O on an inner site of N in free-standing monolayer MoSi2N4
functional: HSE
remark: such sites, shapes and spins missed their lab check
total spin magnetisation (q = +1): 0.0 μ_B
minimum O–Si distance for defect charge +1: 1.73 angstrom
net Bader charge of O in the +1 charge state: -1.41 e
total spin magnetisation (q = -1): 0.0 μ_B
minimum O–Mo distance for defect charge -1: 2.02 angstrom
net Bader charge of O in the -1 charge state: -1.08 e

gaseous W(C6H6)⁺, cation of: (benzene)tungsten
functional: ωB97M-V//ωB97X-D3(BJ)
ground-state 2S + 1 value: 2

Si(110) slab with one H adsorbed on each Si atom of the top layer, reaction PH3 → PH2* + H* (opening one of the surface's Si-Si bonds), 1.25 nm² cell, gas at 10 Pa
functional: transition-state theory on rev-vdW-DF2//r²SCAN+rVV10
remark: this method missed its lab check on sticking probabilities
Arrhenius E$_{a}$ of the reaction from the adsorbed state at 250 °C: 1.77 eV
lg(k/s⁻¹) for the reaction starting from the adsorbed state, 250 °C: -6.1
decadic logarithm of the reverse reaction rate constant, k in s⁻¹, at 250 °C: -0.6
log10 of the forward rate per site in s⁻¹ at 250 °C, ignoring the reverse reaction: -14.5

amorphous hydrogenated silicon nitride (SiN:H) with 20 atomic percent hydrogen (simulation cell Si$_{44}$N$_{62}$H$_{26}$), reaction Si-H + CH3OH → Si-OCH3 + H2 of one molecule with one Si-H bond, at one 1.47 Å bond picked as typical, with the attacked Si bonded to H at 1.47, N at 1.69, N at 1.70 and N at 1.71 Å, and the leaving H to 1 Si, with the molecule beside it, before it reacts
functional: r²SCAN+rVV10
remark: the glass is a bond-switching model
net Bader charge of the silicon atom under attack: 3.02 e
QTAIM charge of the leaving H atom: -0.68 e
partial charge (Bader) on the molecule's O: -1.19 e
net atomic charge of the transferred H from Bader analysis: 0.61 e

dissociation of Ti(N(CH$_{3}$)$_{2}$)(NH$_{2}$)* into Ti(NH$_{2}$)* and N(CH$_{3}$)$_{2}$* on N/Ti-terminated TiN(100)
functional: RPBE//rev-vdW-DF2
remark: this method puts whole depositions too far uphill
reaction energy relative to isolated adsorbed species, without coadsorbate interactions: 1.53 eV

gaseous SnH2(OH2)
functional: PBE0-D3(BJ)
r(Sn-H) between the central atom and the ligand: 1.788 angstrom
r(Sn-O) between the central atom and the ligand: 2.455 angstrom
intrinsic atomic orbital (IAO) charge of the central Sn atom: 0.25 e
QTAIM charge on the central Sn: 0.86 e

gas-phase dissociative electron attachment e⁻ + GaCl2(NEtMe) → GaCl(NEtMe)⁻ + Cl
functional: B2GP-PLYP-D3(BJ)//ωB97X-D3(BJ)
remark: not checked against measurements
E$_{th}$ (thermochemical, 0 K): 2.04 eV

clean (001)-oriented C54 TiSi$_{2}$ surface, surface Ti atom (bonded to H and 7 Si, and to Si of the adsorbate; 0.1 Å above the adsorbate-free surface's top heavy atom) beside intact adsorbed SiH4, coverage 0.64 per nm²
functional: PBEsol ΔSCF on r²SCAN+rVV10 geometries
remark: its lab check passed, but had no case like this; the thin slab distorts; the surface is metastable, as it has a lower form
Ti 2p3/2 BE shift from the substrate signal: 0.47 eV

non-crystalline SiO$_{2}$ carrying 4.1 OH per nm² of surface, surface O atom (bonded to Si, and to Si of the adsorbate; 0.5 Å below the adsorbate-free surface's top heavy atom) beside the adsorbed product of the step O-H* + Si(nPr)(OMe)3 → O-Si(nPr)(OMe)2* + MeOH, coverage 0.69 per nm²
functional: r²SCAN on r²SCAN+rVV10 geometries
remark: one small patch, and a learned potential made the glass; the surface is metastable, as it has a lower form; the product may have lower forms
Bader charge on O in the ground state: -1.63 e
Bader atomic charge q(O) in the core-hole final state, hole charge counted: -0.91 e

clean tungsten (110) surface, MoCl5 adsorbed on a full inhibitor layer of aniline (bound by aniline → C6H6N* + ½ H2; 2.0 per nm²), less one molecule per cell,, 1.48 nm² cell
functional: optB88-vdW//r²SCAN+rVV10
remark: not checked against measurements
adsorption energy of the intact molecule, negative when bound: -6.54 eV

vapor-phase conversion of SiH2I2 and AlCl3 into SiHClI2 and AlHCl2 by exchange of ligands
functional: r²SCAN-D4//ωB97X-D3(BJ)
remark: not checked against measurements
heat of reaction ΔH at 298 K: 59.7 kJ mol⁻¹

reaction (SiF$_{3}$)$_{2}$O(g) → SiF$_{3}$O(g) + SiF$_{3}$(g), parent molecule: hexafluorodisiloxane
functional: r²SCAN-D4//ωB97X-D3(BJ)
remark: not checked against measurements
0 K bond dissociation energy: 6.16 eV

amorphous In-Ga-Zn oxide (In:Ga:Zn = 1:1:2), In atom (bonded to 5 O at 2.05 to 2.20 Å), defect-free, quenched sample 5
functional: r²SCAN with semicore states
remark: such values missed their lab check, which had only other elements; a learned potential made the glass
C_Q (e²qQ/h) of ¹¹⁵In: 435 MHz

CN elimination from gaseous HC$_{3}$N⁺ yielding C$_{2}$H⁺, parent molecule: cyanoacetylene
functional: ωB97M-V//ωB97X-D3(BJ)
remark: not checked against measurements
ΔE of dissociation at 0 K: 6.95 eV

NiSi [Pnma], free-standing 0.17 nm thick (010) film, 1 atomic layer, 300 K, current along [100]
functional: r²SCAN
remark: not checked against measurements; as cut, the layer is separate chains rather than a bonded sheet; partly reconstructed from the ideal cut
Sharvin conductance per width G$_{Sh}$/W at a Fermi-level offset of -0.2 eV: 3.15 G₀/nm
Sharvin conductance per width G$_{Sh}$/W at a Fermi-level offset of -0.1 eV: 2.48 G₀/nm
Sharvin conductance per width G$_{Sh}$/W at a Fermi-level offset of +0.1 eV: 1.30 G₀/nm
Sharvin conductance per width G$_{Sh}$/W at a Fermi-level offset of +0.2 eV: 1.32 G₀/nm

TiC [Fm$\bar{3}$m], hydrogen interstitial, under 1 bar of H2, if no compound forms
functional: r²SCAN
remark: not checked against measurements
log10 of the hydrogen solubility (atoms per host atom) at 100 °C: -17.3
log10 of the hydrogen solubility (atoms per host atom) at 400 °C: -11.0
log10 of the hydrogen solubility (atoms per host atom) at 800 °C: -8.1